compound  space group  system  method  remark  result
tetragonal BaScSiF  P4/nmm, no. 129  +1.5% biaxial strain in the (100) plane, other dimensions held  HSE06  -  theoretical Eg 1.36 eV
tetragonal NiCuTe  P4/nmm, no. 129  -  PBEsol  -  bulk modulus 115 GPa
hexagonal NbB4  P6_3/mmc, no. 194  -  HSE06  without LO-TO splitting  ω_max(Γ) 950 cm-1
rhombohedral La2PdZnO6  R-3, no. 148  -  MACE-MPA-0+D3(BJ) (machine-learned potential)  -  GH 51.42 GPa; VRH Young's modulus 139.0 GPa; elastic modulus C11 231.7 GPa; elastic modulus C12 146.1 GPa; elastic modulus C13 111.5 GPa; elastic modulus C33 213.9 GPa
cubic MgScRhSn  F-43m, no. 216  -  r2SCAN  -  ΔEf -0.55 eV/atom
tetragonal CeFeGe3  I4mm, no. 107  at 7.5 GPa  r2SCAN  -  wavenumber of the lowest-lying optical phonon at the Brillouin zone centre (negative if imaginary) 114.3 cm-1
tetragonal Zr3TiV4Ge4  I4mm, no. 107  -  PBEsol  without LO-TO splitting  ω_max(Γ) 315 cm-1
In2HgTe2  P21/m  -  HSE06  -  volume 31.2 Å^3/atom
MgZn3Se3Te  P3m1  +0.5% biaxial strain in the (11-20) plane  PBEsol  -  wavenumber of the lowest-lying optical phonon at the Brillouin zone centre (negative if imaginary) 37.52 cm-1
cubic gallium bismide (GaBi)  Fm-3m, no. 225  -  HISS  -  theoretical Eg 0.00 eV
NaY2AgSe4  P2/m  at 1 GPa  r2SCAN  -  low-frequency dielectric constant 18.6
tetragonal In4GeP2S  I-42m, no. 121  -  HSE06  -  theoretical Eg 1.01 eV
MgCd2O3  Cc  -  LDA  doubtful: it includes the strain energy of another functional's geometry  ΔEf -1.78 eV/atom
tetragonal CdCoS2  P-4m2, no. 115  -  HSE06  not the ground state  theoretical Eg 2.08 eV
Ba3TaNbO8  R3m  -  r²SCAN+D3(BJ)-ATM  doubtful: the cell and its end members may not have kept one structure  ΔE_mix vs. R-3m Ba3Nb2O8 and R-3m Ba3Ta2O8 0.060 meV atom⁻¹
MgPdCuSi  F-43m  -  r2SCAN  -  ΔEf -0.34 eV/atom
tetragonal Li2BeGeSe4  I-4, no. 82  -  SCAN0  -  theoretical Eg 3.74 eV
LiHSe  R3m  -  LDA  -  volume 14.4 Å^3/atom
monoclinic Ca2LaTaO6  C2/m, no. 12  -  r2SCAN  without LO-TO splitting  ω_max(Γ) 774 cm-1
tetragonal Rb2SeBr4  I4/mmm, no. 139  -  SevenNet-l3i5 (machine-learned potential)  -  bulk modulus 7 GPa
cubic NaBaHgAs  F-43m, no. 216  -  r2SCAN  -  harmonic mean of the directional hole effective masses 0.975 mₑ
tetragonal BeCu2SiS4  I-42m, no. 121  -  r2SCAN  -  theoretical smallest valence-to-conduction band gap at the same k-point 1.999 eV
beta-magnesium silver antimonide  -  +2.25% biaxial strain in the (100) plane  HSE06  -  wavenumber of the lowest-lying optical phonon at the Brillouin zone centre (negative if imaginary) 38.38 cm-1
Sb4TeSe5  Cm  -  BEEF-vdW  -  conduction-band effective mass 0.20 mₑ
tetragonal LaCuAl6  P4/mmm, no. 123  -  HSE06  doubtful: it includes the strain energy of another functional's geometry  ΔEf -0.34 eV/atom
orthorhombic LaO2  Immm, no. 71  -  HSE06+BSE  doubtful  binding energy of the lowest zero-momentum exciton 1.187 eV; BSE refractive index at 589 nm 2.038
tetragonal InGaAl2P4  P-42m, no. 111  -  evGW0@r²SCAN  -  theoretical Eg 2.31 eV
3R delafossite YCuO2  -  +2.4% biaxial strain in the (0001) plane, other dimensions held  PBEsol  -  energy difference ΔE with respect to the unstrained lattice 12.62 meV atom⁻¹; half-trace of the in-plane stress tensor (compression negative) 5.586 GPa
SnGe3O6  R3  at 1.5 GPa  r²SCAN+rVV10  -  volume 13.6 Å^3/atom
Ba2LiAgP2  C2/m  -  r²SCAN+rVV10  -  theoretical Eg 0.83 eV
tetragonal MgHg4STe4  I-4m2, no. 119  +0.75% biaxial strain in the (001) plane  N12  without LO-TO splitting  ω_max(Γ) 262 cm-1
Mg3ZnO4  P4/mmm  -  PBEsol  -  theoretical smallest valence-to-conduction band gap at the same k-point 3.537 eV